First-principles data

When Sn on AlGaSb2(110) is calculated with r2SCAN with HSE06 band edges (remark: this method failed a lab check: a barrier's change between two contacts on one III–V crystal; this method failed a lab check: a barrier's change between two nitrides or other such compounds on Si or Ge), the electron Schottky barrier is 0.458 eV and the hole Schottky barrier is 0.390 eV.

We ran r2SCAN+rVV10 with HSE06 band edges on Au(111)/ScTaO4(010) (remark: this method failed a lab check: a barrier's change between two metals on one substrate) and found that its electron Schottky barrier is 2.32 eV and its hole Schottky barrier is 3.47 eV.

We ran r2SCAN+rVV10 with HSE06 band edges on PtSi(101)/Ge2Sb2Te5(0001) (remark: this method failed a lab check: a barrier's change between two metals on one substrate) and found that its electron Schottky barrier is 0.0683 eV and its hole Schottky barrier is 0.264 eV.

We ran r2SCAN+rVV10 with HSE06 band edges on Fm-3m TaC(100) on P63/mmc BN(0001) (remark: this method failed a lab check: a barrier's change between two metals on one substrate) and found that its electron Schottky barrier is 1.79 eV and its hole Schottky barrier is 3.73 eV.

We ran r2SCAN+rVV10 with HSE06 band edges on Pb(001) on a ZnTiO3(10−14) substrate and found that its electron Schottky barrier is 0.894 eV.

When Ta2N(10-10)/CdP2(010) is calculated with r2SCAN+rVV10 with HSE06 band edges (remark: this method failed a lab check: a barrier's change between two metals on one substrate), the electron Schottky barrier is 1.36 eV and the hole Schottky barrier is 0.756 eV.

When Er3Si5 on BeTe(110) is calculated with r2SCAN with HSE06 band edges (remark: this method failed a lab check: a barrier's change between two contacts on one III–V crystal; this method failed a lab check: a barrier's change between two nitrides or other such compounds on Si or Ge; 4f levels left out), the electron Schottky barrier is 1.74 eV and the hole Schottky barrier is 0.670 eV.

We ran r2SCAN+rVV10 with HSE06 band edges on the TiN(110)/1L-ZrSe2 junction (remark: this method failed a lab check: a barrier's change between two contacts, against spectra) and found that its electron Schottky barrier is 0.205 eV and its hole Schottky barrier is 0.837 eV.

We ran r2SCAN+rVV10 with HSE06 band edges on TiN(001) on YF3(010) (β-YF3 structure) and found that its electron Schottky barrier is 2.24 eV.

We ran r2SCAN+rVV10 with HSE06 band edges on Ni2In3(0001)/AlNbO4(20-1) (remark: this method failed a lab check: a barrier's change between two metals on one substrate) and found that its electron Schottky barrier is 1.93 eV and its hole Schottky barrier is 3.19 eV.

When Y2BiO2(103)/Pb2O3(10-1) is calculated with r2SCAN+rVV10 with HSE06 band edges (remark: this method failed a lab check: a barrier's change between two metals on one substrate), the electron Schottky barrier is 0.184 eV and the hole Schottky barrier is 1.80 eV.

When Nb on Cd2SeTe(001) is calculated with r2SCAN with HSE06 band edges (remark: this method failed a lab check: a barrier's change between two contacts on one III–V crystal; this method failed a lab check: a barrier's change between two nitrides or other such compounds on Si or Ge), the electron Schottky barrier is 0.0207 eV and the hole Schottky barrier is 1.08 eV.